DFT results

ZrSeS$_{2}$ (P2$_{1}$/m, monoclinic) was studied in r²SCAN+rVV10, where its ΔE$_{f}$ equals -1.4 eV per atom.
Cs$_{4}$SnCl$_{6}$ (P4/nmm, tetragonal) was studied in r²SCAN+rVV10, where its mass density equals 3.76 g/cc, its energy relative to the most stable decomposition products equals 67 meV/atom and its cohesive energy per atom equals 3.31 eV per atom.